When a C atom (bonded to H, 2 C and Hf; C-C 1.40 to 1.43 Å, C-Hf 2.50 Å; one of 3 alike) of intact adsorbed Hf(MeCp)2Me(OMe) on bare Ru(0001) (coverage 0.63 per nm²) is calculated with PBEsol ΔSCF on r²SCAN+rVV10 geometries (remark: its lab check passed, but had no case like this; partly dissociated, with a bond stretched by over 18%; at best metastable, as a reacted form is lower), the core-level C 1s binding energy (from the Fermi level, calibrated to one measured line) is 284.51 eV. We ran r²SCAN ΔSCF on r²SCAN+rVV10 geometries on a C atom (in CH3AlClO3; bonded to 3 H and O) of the adsorbed product of the step O-AlMeCl* + O3 → O-AlCl(OOOMe)* (earlier: AlMe2Cl monomer binds at O-H and loses Me as CH4) on hydroxyl-terminated α-Al2O3(0001) at a bridging OH coverage of 15.3 nm⁻² (at a coverage of 0.73/nm²) (remark: its lab check passed, but had no case like this; the product may have lower forms) and found that its core-level C 1s binding energy (from the vacuum level of the adsorbate-free surface, calibrated to one measured line) is 290.51 eV. When a C atom (in CH3AlCl2; bonded to 3 H and Al, and to Ti of the surface) of reacted AlMeCl2 (inserted into a surface bond) on bare C54-TiSi2(001) (coverage 0.64 per nm²) is calculated with PBEsol ΔSCF on r²SCAN+rVV10 geometries (remark: its lab check passed, but had no case like this; the thin slab distorts; the surface is metastable, as it has a lower form; other products may be lower), the core-level C 1s binding energy (from the Fermi level, calibrated to one measured line) is 284.10 eV. When a C atom (in C8H10O2Ru; bonded to 2 H, C and Ru; one of 2 alike) of the adsorbed product of the step Ru(dmbd)(CO)3 → Ru(dmbd)(CO)2* + CO (dmbd = 2,3-dimethylbutadiene) on OH-terminated m-HfO2(-111) (terminal OH: 2.3 nm⁻², bridging OH: 2.3 nm⁻²) (at a coverage of 0.76/nm²) is calculated with r²SCAN ΔSCF on r²SCAN+rVV10 geometries (remark: its lab check passed, but had no case like this; the product may have lower forms), the core-level C 1s binding energy (from the vacuum level of the adsorbate-free surface, calibrated to one measured line) is 288.62 eV. We ran PBEsol ΔSCF on r²SCAN+rVV10 geometries on a C atom (in C2H8N, which has no bond to the surface; bonded to 3 H and N; one of 2 alike) of reacted HNMe2 (turned into C2H8N (with H from the slab, with no bond to the surface)) on sphalerite-type ZnS(110) with one H2S for each top-layer Zn, one third of them dissociated into SH and H (at a coverage of 0.82/nm²) (remark: its lab check passed, but had no case like this; the surface is metastable, as it has a lower form; other products may be lower) and found that its core-level C 1s binding energy (from the vacuum level of the adsorbate-free surface, calibrated to one measured line) is 291.48 eV. When a C atom (bonded to 3 C) of intact adsorbed (1,3-cyclohexadiene)(methylcyclopentadienyl)iridium on bare Cu(111) (coverage 0.67 per nm²) is calculated with RPBE ΔSCF on r²SCAN+rVV10 geometries (remark: its lab check passed, but had no case like this; partly dissociated, with a bond stretched by over 18%), the core-level C 1s binding energy (from the Fermi level, calibrated to one measured line) is 284.04 eV. When a C atom (in C6H18N3Si; bonded to 3 H and N; one of 6 alike) of the adsorbed product of the step N-H* + SiH(NMe2)3 → N-Si(NMe2)3* + H2 on β-Si3N4(0001) surface with 6.0 NH2 and 6.0 NH groups per nm² (at a coverage of 0.67/nm²) is calculated with PBEsol ΔSCF on r²SCAN+rVV10 geometries (remark: its lab check passed, but had no case like this; the product may have lower forms), the core-level C 1s binding energy (from the vacuum level of the adsorbate-free surface, calibrated to one measured line) is 289.99 eV. When a C atom (bonded to H, 2 C and Co; one of 3 alike) of intact adsorbed CoCp2 on bare Mo(110) (coverage 0.89 per nm²) is calculated with r²SCAN ΔSCF on r²SCAN+rVV10 geometries (remark: its lab check passed, but had no case like this; partly dissociated, with a bond stretched by over 18%), the core-level C 1s binding energy (from the Fermi level, calibrated to one measured line) is 284.04 eV. We ran r²SCAN ΔSCF on r²SCAN+rVV10 geometries on a C atom (bonded to H, N and 2 C; one of 4 alike) of intact adsorbed bis(N,N'-diisopropylacetamidinato)magnesium on α-cristobalite SiO2 (101) with silanol number αOH = 4.9 nm⁻² (single silanols) (at a coverage of 0.61/nm²) (remark: its lab check passed, but had no case like this; at best metastable, as a reacted form is lower) and found that its core-level C 1s binding energy (from the vacuum level of the adsorbate-free surface, calibrated to one measured line) is 290.95 eV. We ran PBEsol ΔSCF on r²SCAN+rVV10 geometries on a C atom (in C6H16N, which has no bond to the surface; bonded to 3 H and C; one of 3 alike) of reacted NEt3 (turned into C6H16N (with H from the slab, with no bond to the surface)) on OH-terminated anatase TiO2(001) (4.7 terminal OH nm⁻²) (at a coverage of 0.78/nm²) (remark: the real surface's full reconstruction is left out; other products may be lower) and found that its core-level C 1s binding energy (from the vacuum level of the adsorbate-free surface, calibrated to one measured line) is 291.19 eV. When a C atom (bonded to 2 H, C and Al, and to Zr of the surface) of intact adsorbed AlEt3 on clean monoclinic ZrO2(-111) slab (at a coverage of 0.75/nm²) is calculated with PBEsol ΔSCF on r²SCAN+rVV10 geometries (remark: its lab check passed, but had no case like this), the core-level C 1s binding energy (from the vacuum level of the adsorbate-free surface, calibrated to one measured line) is 288.72 eV. When a C atom (bonded to 2 H, C and S) of intact adsorbed EtSH on bare Pt(111) (coverage 0.94 per nm²) is calculated with RPBE ΔSCF on r²SCAN+rVV10 geometries (remark: its lab check passed, but had no case like this), the core-level C 1s binding energy (from the Fermi level, calibrated to one measured line) is 284.88 eV.